Calculated properties

Calculations on SiClF2(a) → SiClF(a) + F(a) on the Si-terminated (10-12) face of TaSi2 with optB88-vdW//rev-vdW-DF2 (remark: not checked against measurements) yield a Δ_rE for separately adsorbed species of 0.36 eV.
With r2SCAN+rVV10//rev-vdW-DF2, we obtain for the reaction MoOBr2* → MoOBr* + Br* on Mo/N-terminated β-Mo2N(001) (remark: this method puts whole depositions too far uphill) a Δ_rE for separately adsorbed species of -1.00 eV.
With transition-state theory on optB88-vdW//r2SCAN+rVV10, we obtain for bis(ethylcyclopentadienyl)ruthenium adsorbed on a full inhibitor layer of benzotriazole (bound by benzotriazole → C6H4N3* + ½ H2; 5.0 per nm²) on clean TiN(100) (1.78 nm² cell) (remark: not checked against measurements; with estimated vibrations) an activation energy for molecular desorption from the Arrhenius equation at 250 °C of 0.78 eV, a log10[k_des,mol (s⁻¹)] at 150 °C of 8.9, a log10[k_des,mol (s⁻¹)] at 250 °C of 10.7 and a log10[k_des,mol (s⁻¹)] at 350 °C of 11.9.
With RPBE//rev-vdW-DF2, we obtain for the reaction Ir(MeCp)(cod)* → Ir(cyclo[CCH2CH2CHCHCH2CH2CH])(MeCp)* + H* on Ir(111) precovered with 5.6 NH per nm² (1.61 nm² cell, cod: 1,5-cyclooctadiene) (remark: the layer has a lower arrangement that the search missed; the search may have missed a lower arrangement of the layer; any barrier to entering the layer is left out) a transition-state energy referenced to the vapour-phase reactant of 2.12 eV.
Calculations on the formation of the CBr2I⁺/F⁻ ion pair in electron collisions with free CFBr2I molecules with r2SCAN-D4//ωB97X-D3(BJ) (remark: not checked against measurements) yield a thermochemical threshold at 0 K of 8.62 eV.
Calculations on Zr substituting for Ti at the 180° domain wall on (100) in tetragonal PbTiO3 (with a and b clamped to SrTiO3, charge 0, defect at (0.5, 0.5, 0.5) of the non-polar parent's cell, one defect per 65 Å² of wall, wall moving held flat) with r2SCAN+rVV10 (remark: not checked against measurements) yield an energy barrier for the domain wall to step through the defect in the easier direction of 0.224 eV, a domain-wall step barrier through the defect, harder direction of 0.224 eV, an overall migration barrier of the domain wall past the defect in the easier direction of 0.392 eV, a largest overall uphill energy for the domain wall to get past the defect, harder of the two directions of 0.392 eV and an energy barrier for moving the defect-free domain wall over the same wall area of 0.317 eV.
With r2SCAN+rVV10, we obtain for wurtzite AlN with B on 8.33% of the cation sites and Lu on 8.33% of the cation sites (stress-free, one quasi-random Al40B4Lu4N48 cell, single domain) (remark: not checked against measurements) a 33 component of the piezoelectric stress tensor e of 1.60 C m⁻², a 31 component of the piezoelectric stress tensor e of -0.50 C m⁻², a 15 component of the piezoelectric stress tensor e of -0.28 C m⁻² and an effective piezoelectric stress coefficient e31,f of a clamped film of -1.08 C m⁻².
With harmonic transition-state theory on optB88-vdW//rev-vdW-DF2, we obtain for the reaction CpH* → (Cp)* + H* on Ni-terminated δ-Ni2Si(100) (axes b < a < c) (remark: the same calculation in rev-vdW-DF2 missed its lab check on barriers) a lg(k_fwd/s⁻¹) at 200 °C of 2.6, a lg(k_fwd/s⁻¹) at 300 °C of 4.5, a lg(k_fwd/s⁻¹) at 400 °C of 5.8, a log10 of the reverse rate constant in s⁻¹ at 300 °C, per site at unit coverages of 5.9 and a log10 γ at 300 °C, γ = reaction probability per gas-surface collision of 0.0.
Calculations on the product complex of the gas-phase ligand exchange Ru(C2H5)Cp(CO)2 + AlI3 → RuCpI(CO)2 + Al(C2H5)I2 (singlet) with ωB97M-V//ωB97X-D3(BJ) (remark: not checked against measurements) yield an enthalpy at 298 K with respect to the infinitely separated reactants of -111.6 kJ/mol.
Calculations on the reaction [SnCl(H2O)5]³⁺ + Cl⁻ ⇌ [SnCl2(H2O)4]²⁺ + H2O in aqueous solution with ωB97M-V/SMD//B3LYP-D4 with 12 explicit outer waters (remark: this method missed its lab check; the method's mean absolute error on like measurements is 1.8 log units) yield a log K for binding at 25 °C of 4.4 and a standard Gibbs energy of reaction (Δ_rG°) at 25 °C of -25.1 kJ/mol.
Calculations on a Ce-for-Ge substitution in zinc-blende GeSi with r2SCAN with HSE06 band edges (remark: a charge may not be stable; not converged with the cell's size; unreliable, as a larger cell changes the relaxation energy greatly; not checked against measurements) yield an average phonon energy for electron capture in charge state 0 of 20 meV.
With PW6B95-D3(BJ)//ωB97X-D3(BJ), we obtain for Ti(CH3)Cl3 + HCl → TiCl4 + CH4 (gas-phase protonolysis) (remark: the same calculation in ωB97M-V missed its lab check on transition metals' reaction enthalpies) a molar reaction enthalpy Δ_rH at T = 298 K of -160.3 kJ/mol.